Simulation summary

* gaseous MnH(CO)2⁻, quartet, anion of: dicarbonylhydridomanganese: ωB97X-D3(BJ) stockholder (Hirshfeld) charge on Mn -0.09 e, stockholder (Hirshfeld) charge on H -0.26 e, net charge on each carbonyl ligand from Hirshfeld population analysis -0.33 e, Hirshfeld atomic spin population of manganese 3.70, Hirshfeld atomic spin population of hydrogen 0.01, Hirshfeld spin population per carbonyl ligand -0.36
* gaseous MnBr(CO)4⁺, sextet, cation of: bromotetracarbonylmanganese: ωB97X-D3(BJ) stockholder (Hirshfeld) charge on Mn 0.35 e, stockholder (Hirshfeld) charge on Br -0.19 e, net charge on each carbonyl ligand from Hirshfeld population analysis 0.21 e, Hirshfeld atomic spin population of manganese 4.53, Hirshfeld atomic spin population of bromine 0.21, Hirshfeld spin population per carbonyl ligand 0.07
* gaseous MnOCl⁺, sextet, rearranged, cation of: chlorooxomanganese: ωB97X-D3(BJ) (remark: a ground state's spin is unsure) stockholder (Hirshfeld) charge on Mn 1.02 e, stockholder (Hirshfeld) charge on O -0.22 e, stockholder (Hirshfeld) charge on Cl 0.20 e, Hirshfeld atomic spin population of manganese 4.69, Hirshfeld atomic spin population of oxygen 0.18, Hirshfeld atomic spin population of chlorine 0.13
* gaseous MnI, name: manganese monoiodide: ωB97X-D3(BJ) stockholder (Hirshfeld) charge on Mn 0.30 e, stockholder (Hirshfeld) charge on I -0.30 e, Hirshfeld atomic spin population of manganese 5.79, Hirshfeld atomic spin population of iodine 0.21
* gaseous MnCp2⁺, triplet, cation of: bis(cyclopentadienyl)manganese: ωB97X-D3(BJ) stockholder (Hirshfeld) charge on Mn 0.27 e, net Hirshfeld charge per cyclopentadienyl (Cp) ligand 0.36 e, Hirshfeld atomic spin population of manganese 2.06, Hirshfeld spin population on each cyclopentadienyl ligand -0.03